Cu in an interstitial position (Cuᵢ) in a-O₀.₆₆₆₇Ge₀.₃₃₃₃ was studied in HSE (remark: this method missed its lab check; a learned potential made the glass), where its standard deviation of the site distribution of vertical levels for the 0 to +1 transition, referenced to the valence band top equals 0.53 eV. Co in an interstitial position (Coᵢ) in a-Si–N (42.9 at.% Si and 57.1 at.% N) was studied in HSE (remark: this method missed its lab check in oxides; a learned potential made the glass), where its standard deviation of the site distribution of vertical levels for the 0 to +1 transition, referenced to the valence band top equals 0.31 eV.